LiCaFeN2 [C2/m] / r²SCAN / electron effective mass for density of states calculations: 6.95 m₀ / minimum directional electron effective mass: 0.97 m₀ / electron effective mass in the heaviest direction: 6.60 m₀ / energy separation to the next conduction band at the CBM: 0.16 eV / hole DOS mass: 5.41 m₀ / smallest principal effective mass of holes: 1.00 m₀
ZnSc2S4 [Fd-3m] / evGW0 / calculated band-gap energy: 2.17 eV [measured: band gap 2.1 eV (spinel)]
Ba3AsBr3 [Pm-3m] / DD-RSH-CAM with spin-orbit coupling / calculated band-gap energy: 2.10 eV
SrAuIn2 [Cmcm] / r²SCAN / ρ(300 K) for 8 nm × 8 nm wire from r2SCAN: 40.4 micro-ohm cm
YRhH4 [Cmcm] / GGA-PBEsol / E_f: -0.60 eV/atom
YScCF2 [P3m1] / the Bethe-Salpeter equation (on r2SCAN's bands) / Eb^BSE (lowest singlet exciton): 0.312 eV / first bright exciton energy above S1: 10 meV / total oscillator strength of the first bright excitonic transition: 3.83 per nm³ / oscillator strength of the first bright exciton along its strongest polarization direction: 5.7 per nm³ / singlet–triplet energy gap ΔEST: 62.3 meV
Li2CdTiO4 [I-42m] / DD-r2SCANH with spin-orbit coupling / DD-r2SCANH minimum direct gap minus fundamental gap: 0.82 eV
NaPSe2 [Pm] / r²SCAN / mh* along the heaviest direction: 12.41 m₀ / hole DOS mass: 1.64 m₀ / energy separation to the next band at the valence band maximum: 0.28 eV / smallest energy separation to the next band among states near the valence band maximum: 0.14 eV / average effective mass of the heavier carrier: 0.39 m₀
Ba3Cu2Te [P3m1] / r²SCAN / calculated band-gap energy: 0.00 eV
K2NaLi2Bi4 [I4/mmm] / r2SCAN+rVV10 / magnetic moment: 0.00 μ_B/atom
KBH4 [F-43m] / r²SCAN / hydrostatic charge constant (dh): 0.0 pC/N / maximum shear piezoelectric coefficient: 25.5 pC/N / k²_max (thickness-shear mode): 10.9 %
magnesium hydride [P-3m1] / r²SCAN / calculated band-gap energy: 4.78 eV